Calculated properties

r2SCAN meta-GGA gives Ti6NbIr5 (space group Immm, No. 71) a L* of 82, a redness (a*) of -2, a CIELAB yellow-blue coordinate b* of 7 and a CIELAB chroma C* of 7.

HSE06 hybrid DFT gives Eu2GeS4 (space group P2_1/m, No. 11) a calculated lowest direct bandgap of 1.96 eV.

r2SCAN+U predicts that MnTiO4 (space group P2/c) has an electron DOS effective mass of 10 m0, an effective density of states in the conduction band at 300 K of 8e+20 cm⁻³, a separation between the lowest conduction band and the next one of the same spin of 0.00 eV, a hole effective mass of 3.4 m0, a valence band DOS mass of 5.9 m0 and a valence band effective density of states N_v at 300 K of 3.6e+20 cm⁻³.

r2SCAN meta-GGA predicts that Rh2Pt9Zn (space group P4/mmm, No. 123) has a Drude plasma frequency of 4.40 eV, a Fermi-surface rms average of v_F of 2.89 ×10⁵ m/s, a ρ_0 × λ of 8.54 ×10⁻¹⁶ Ω m², a smallest principal plasma frequency of 2.93 eV, a maximum plasma frequency of 4.97 eV and a resistivity–mean free path product along the best axis of 6.79 ×10⁻¹⁶ Ω m².

r2SCAN meta-GGA predicts that Ca4ScPd5 (space group P4/mmm, No. 123) has an average Bader charge of Ca of 1.33 e, an average Bader charge of Sc of 1.61 e and an average Bader charge of Pd of -1.38 e.

r2SCAN meta-GGA gives V3Cr2 (space group I4/mmm) a principal EFG component V_zz at the Cr site of 0.25 ×10²¹ V/m², a η of the EFG at Cr of 0.00, an absolute value of eQV_zz/h at the chromium nucleus of 0.890 MHz and a highest nuclear quadrupole resonance frequency of chromium of 0.445 MHz.

r2SCAN+U predicts that CsGdMnO3 (space group Cmcm, No. 63) has an average Bader charge of Cs of 0.82 e, an average Bader charge of Gd of 2.09 e, an average Bader charge of Mn of 1.33 e and an average Bader charge of O of -1.41 e.

r2SCAN+U shifted to the HSE06 gap gives MgZnV4O10 (space group Amm2, No. 38) a refractive index n_a at 589 nm of 1.95, a b-axis refractive index at 589 nm of 1.90 and a n (E ∥ c, λ = 589 nm) of 2.12.